Simulation summary

Formula; Space group; System; expt.; Method; Result
monoclinic AgSb2O6; C2/m; -; -; DFT (r2SCAN); volume 12.8 Å^3/atom
monoclinic Y8AgSc7O32; Cm; -; -; hybrid DFT (HSE06); calculated energy gap including spin-orbit interaction 1.10 eV
orthorhombic Ra2PO2N2H; P2_12_12_1; -; -; r2SCAN+D4; "modulus of rigidity (G) 35 GPa; Young's modulus E 90 GPa"
monoclinic NiTe3; C2/m; -; -; r2SCAN+rVV10; "ρ_calc 7.39 g/cm³; E_compound − E_competing phases 53 meV atom⁻¹; E_coh 3.24 eV atom⁻¹; total density of states (TDOS) at E_F 0.49 per eV per atom"
cubic Bi8CuNi8Li7; Fm-3m; -; -; r2SCAN+rVV10; volume 17.6 Å^3/atom
tetragonal Ca2Cs3Br2Cl5; I4/mmm; -; -; r2SCAN+rVV10; formation energy per atom -2.53 eV atom⁻¹
tetragonal AlCo2Mn2; I4/mmm; -; -; DFT (r2SCAN); "maximum magnetic moment on an individual atom 3.42 μB; magnetic polarization J 0.00 T; absolute value of the spin polarization at E_F 0.00 %; energetic preference for ferromagnetism over the lowest-lying alternative ordering -113 meV per magnetic atom"
rhombohedral ordered ZnSe0.8S0.2; R3m; -; -; DFT (r2SCAN); compression modulus 67 GPa
RhPd5; P-3m1; -; -; DFT (r2SCAN); "ρ_calc 11.83 g/cm³; E_compound − E_competing phases 24 meV atom⁻¹; E_coh 4.29 eV atom⁻¹; total density of states (TDOS) at E_F 1.15 per eV per atom"
triclinic Ta6CsTe12; P-1; -; -; r2SCAN+rVV10; "E_compound − E_competing phases 33 meV atom⁻¹; total density of states (TDOS) at E_F 0.25 per eV per atom"
orthorhombic Al2CuCsSe4; Ima2; -; -; HSEsol; magnetization M 0.00 μ_B/atom
trigonal Al2AsS; P-3m1; -; -; hybrid DFT (HSE06); volume 23.6 Å^3/atom
orthorhombic Ti3CsO6; Immm; -; -; DFT (r2SCAN); "weighted surface energy γ̄ (Wulff shape) 0.52 J m-2; dominant facet family's share of the equilibrium crystal shape (ECS) area 42 %; flatness of the minimum-surface-energy crystal shape 2.19; equilibrium crystal shape (ECS) elongation 1.46; degree of sphericity of the equilibrium crystal habit 0.79; formation energy of a 5 nm nanoparticle -3.051 eV atom⁻¹"
trigonal CdBiSbO6(0001) surface; P312; -; -; r2SCAN+rVV10; "ionisation potential from a semi-local functional 7.84 eV; depth of the conduction band minimum below the vacuum level in semilocal DFT 6.68 eV"
TiMoBC; Cmcm; -; -; DFT (r2SCAN); compression modulus 282 GPa
triclinic Nd2Ge3O9; P-1; -; -; r2SCAN, without spin-orbit coupling, averaged at 300 K, over all directions; ⟨m_h*⟩ 2.67 m₀
orthorhombic ordered Cd0.75Zn0.25O; Pmn2_1; -; -; DFT (r2SCAN); compression modulus 139 GPa
monoclinic WSn2O5; P2_1/c; -; -; r2SCAN+rVV10; "ρ_calc 6.36 g/cm³; E_compound − E_competing phases 29 meV atom⁻¹; E_coh 5.59 eV atom⁻¹"
monoclinic PbAl7Ga7ZnAs16; C2; -; -; hybrid DFT (HSE06); formation energy per atom -0.47 eV atom⁻¹
rhombohedral In4MgTe4; R-3m; -; -; r2SCAN+rVV10; magnetization M 0.00 μ_B/atom
Li2Ca2MgSn2Te6; R3m; interstitial H; -; the study of a defect (r2SCAN+rVV10, against HSE06's band edges); defect formation energy at mid-gap under the most favorable growth conditions 1.40 eV
orthorhombic HfPbS3; Pnma; -; -; r2SCAN+rVV10; compression modulus 86 GPa
orthorhombic BaB2O4; Pbcn; -; BaB2O4 (β, R3): bulk modulus 60.6 GPa; DFT (r2SCAN); compression modulus 66 GPa
tetragonal V2O5; P4/nmm; -; -; hybrid DFT (HSE06); magnetization M 0.00 μ_B/atom